| compound | method | remark | RI at 633 nm |
|---|---|---|---|
| a-IZO (Zn:In = 57:43) | r²SCAN with HSE06's shift | a learned potential made the glass | 2.178 |
| a-IGTO (Sn:In:Ga = 55:35:10) | r²SCAN with HSE06's shift | a learned potential made the glass | 2.075 |
| amorphous Si80N11H9 at 2.501 g/cm³ | r²SCAN with HSE06's shift | a learned potential made the glass; this method failed a lab check: refractive index | 3.654 |
| a-IGTO (Sn:In:Ga = 70:24:6) | r²SCAN with HSE06's shift | a learned potential made the glass | 2.087 |